{"compound": "rock-salt CaTe", "system": "under biaxial strain of -3% in the (111) plane", "method": "PBEsol on HSE06 bands+SOC", "electron mobility at 300 K (mean over directions) [cm²/(V s)]": 111.1, "electron mobility at 300 K (in the strained plane, on average) [cm²/(V s)]": 111.3, "electron mobility at 300 K (normal to the strained plane) [cm²/(V s)]": 110.5, "hole mobility at 300 K (mean over directions) [cm²/(V s)]": 132.7, "hole mobility at 300 K (in the strained plane, on average) [cm²/(V s)]": 153.3, "hole mobility at 300 K (normal to the strained plane) [cm²/(V s)]": 91.46}
{"compound": "InKS₂", "space_group": "R3̄m, no. 166", "method": "PBEsol on HSE06 bands+SOC", "electron mobility at 300 K (mean over directions) [cm²/(V s)]": 150.3, "electron mobility at 300 K (in the basal plane) [cm²/(V s)]": 162.8, "electron mobility at 300 K (along c) [cm²/(V s)]": 125.4}
{"compound": "zinc-blende AlP", "space_group": "F4̄3m, no. 216", "system": "under uniaxial strain of +2.4% in the [001] direction", "method": "PBEsol on HSE06 bands+SOC", "electron mobility at 300 K (mean over directions) [cm²/(V s)]": 567.2, "electron mobility at 300 K (along the stress) [cm²/(V s)]": 719.1, "electron mobility at 300 K (across the stress, on average) [cm²/(V s)]": 491.2, "hole mobility at 300 K (mean over directions) [cm²/(V s)]": 148.1, "hole mobility at 300 K (along the stress) [cm²/(V s)]": 130.2, "hole mobility at 300 K (across the stress, on average) [cm²/(V s)]": 157.1, "expt.": "unstrained AlP (zincblende, F-43m): electron mobility 80 cm²/(V s) (300 K, high-purity)"}
{"compound": "antifluorite Li₂Se", "system": "under uniaxial strain of -1.6% in the [001] direction", "method": "PBEsol on HSE06 bands+SOC", "electron mobility at 300 K (mean over directions) [cm²/(V s)]": 129.6, "electron mobility at 300 K (along the stress) [cm²/(V s)]": 96.60, "electron mobility at 300 K (across the stress, on average) [cm²/(V s)]": 146.1, "hole mobility at 300 K (mean over directions) [cm²/(V s)]": 30.13, "hole mobility at 300 K (along the stress) [cm²/(V s)]": 32.73, "hole mobility at 300 K (across the stress, on average) [cm²/(V s)]": 28.83}